Compound; Space group; System; experiment; Theory; Remark; Electron affinity [eV]
KHSeO3 (potassium biselenite); P-1; (110) face, 10.0 Å slab; -; HSE06 hybrid DFT; -; 1.65
In3GaSe4; Cm; sheet, 2 layers; -; HISS+SOC; doubtful; 4.08
cotunnite HfO2; Pnma; (010) surface, 8.2 Å film; HfO2 (phase not stated): electron affinity = 2.5 eV; DFT (PBEsol); -; 3.29
CsRbY2Se4; P-6m2; (11-20) surface, 10.4 Å film; -; revTPSS; -; 2.13
ordered Mg0.2Cd0.8S(11-20) surface; R3m; 4.1 Å slab; -; EV93; -; 3.20
Pb2HgS2I2; C2/m; (010) surface, 6.6 Å film; -; r2SCAN meta-GGA; -; 3.67
GaB2P3(100) surface; Imm2; 10.1 Å slab; -; HISS; -; 4.50
CdTe; P42/mnm; (001) surface, 11.5 Å film; CdTe (zinc blende, F-43m): electron affinity = 4.28 eV (300 K); r2SCAN meta-GGA; -; 3.72
Al2MoO6; P42/mnm; (001) surface, 4.3 Å film; -; r2SCAN-L; -; 3.90
Pt3SeS5; -; two-dimensional (2D) nanosheet; -; r2SCAN meta-GGA; doubtful; 4.42
K2HgCl4(010) surface; C2/m; 6.2 Å slab; -; HSE06 hybrid DFT; -; 2.89
HgAsP(11-20) surface; R3m; 5.1 Å slab; -; r2SCAN meta-GGA; -; 3.53
VPO5 (oxovanadium(V) phosphate); -; neutral vanadium-on-P antisite defect in a sheet, periodic cell with 28 atoms; -; r2SCAN+D3(BJ); -; 6.11
LuScO3 (lutetium scandium oxide); P63/mmc; (11-20) face, 7.0 Å slab; -; HSE06 hybrid DFT; -; 1.50
In4AlP3Sb2(100) surface; I-4m2; 6.4 Å slab; -; BEEF-vdW; -; 4.73
RhAlCl6; -; point defect Pt(Rh) in a sheet, 1 out of 4; -; HSEsol; -; 5.00
ScSbSe3; -; sheet; -; SOGGA; -; 4.53
CoPSe (cobalt phosphoselenide); Pca21; (010) face, 11.1 Å slab; -; TM; -; 4.63
GaBr2 (digallium tetrabromide); -; slab model of the (001) surface, film thickness ~10 Å; -; TASK; -; 2.92
Cs6AlSb3; P21/m; (010) surface, 12.9 Å film; -; DFT (PBEsol); -; 1.85
TlCrO2Cl2; Pmm2; two-dimensional (2D) nanosheet, 1 layer thick; -; r2SCAN meta-GGA; doubtful; 5.63
Ga3NPAs(010) surface; Imm2; 7.4 Å slab; -; AM05; -; 4.50
MgIn2Po4(101) surface; I-42m; 17.1 Å slab; -; r2SCAN+D3(BJ)-ATM; -; 4.43
CuC4NH3I; P-1; two-dimensional (2D) nanosheet, 1 layer thick; -; r2SCAN+D3(BJ); -; 3.60
InAl2PSb2; P3m1; (11-20) surface, 8.5 Å film; -; HSE06 hybrid DFT; -; 3.88
NaSO2Br; P21/m; (010) surface, 5.5 Å film; -; r2SCAN meta-GGA; -; 4.40
H3OBr; -; neutral O vacancy in a sheet, 35-atom cell; -; MS-B86bl; doubtful; 2.20
YMoN3(110) surface; P21/m; 8.9 Å slab; -; DFT-LDA; -; 4.39
Ba2YO3F(100) surface; P4/nmm; 8.7 Å slab; -; HSE12s; -; 0.91
ordered Cd0.5Zn0.5S(100) surface; Pmn21; 5.9 Å slab; -; DFT (PBEsol); -; 3.83
Ba2MgAl2As4(010) surface; C2/m; 4.0 Å slab; -; r2SCAN+rVV10; -; 2.15
ordered Si0.5Ge0.5(100) surface; Pmma; 7.8 Å thick hydrogen-passivated film; -; DFT (PBEsol); -; 3.51